Calculations on Rb3OI [Pm-3m] with r²SCAN yield an a of 5.576 angstrom.
With r²SCAN, we obtain for monoclinic ZrMo2O8 (zirconium(IV) molybdate) [C2/c, No. 15] a ΔHf of -2.58 eV/atom.
Calculations on a (010)-oriented surface of monoclinic Hg3S2Te [Cc, No. 9] (19.4 Å thick layer) with r²SCAN yield a mean distance to the closest neighbouring atom of 2.587 angstrom, a height difference between the highest and lowest nuclei in the film of 18.01 angstrom and a shortest interatomic distance of 2.495 angstrom.
With SOGGA, we obtain for rhombohedral Pb5S3Te2 [R-3m, No. 166] (remark: doubtful: it includes the strain energy of another functional's geometry) a ΔHf of -0.42 eV/atom.
Calculations on monoclinic Ca2Mg3Au2Ga intermetallic [Cm, No. 8] with SOGGA yield a density of states within about 0.2 eV of the Fermi energy of 0.490 states/eV per atom.
With GGA-PBEsol, we obtain for neutral F_i in tetragonal Ag5InF8 (silver indium fluoride) [I-4, No. 82] (28 atoms per supercell) a net spin magnetisation per cell of 0.961 μB and a max. atomic spin moment ms of 0.263 μB.
With r²SCAN, we obtain for MgHg2Se3 [Cm] an average volume per atom of 28.4 Å³ per atom.
Calculations on W3SeS [Cmcm] with HSE (remark: doubtful: it includes the strain energy of another functional's geometry) yield a mixing enthalpy with respect to I4/mmm W3S2 and I4/mmm W3Se2 of 13.72 meV per atom.
With HLE16, we obtain for AgCuIn2Se4 [I-42m] a hole conductivity effective mass (directional harmonic mean) of 0.362 m0.
Calculations on the (100) surface of CsAuSe3 [C2/c] (9.1 Å film) with r²SCAN+rVV10 yield an E_vac − E_CBM of 3.56 eV.
With PET-OMat-S (machine-learned potential), we obtain for Cu2HgGeTe2S2 [Fmm2] an average volume per atom of 24.9 Å³ per atom.
With MACE-MPA-0 (machine-learned potential), we obtain for neutral v_S (site 3 of 4) in monoclinic Cd4SnS4Se [Cm, No. 8] (pure-element reservoirs, 30-atom supercell) a formation enthalpy of 1.75 eV.